Simulation summary

AlGaSbAs [Pm, #6]
functional: PBE+D3(BJ)
remark: doubtful: the gap is so narrow that the bands may be inverted
reciprocal of the direction-averaged inverse hole effective mass: 0.141 mₑ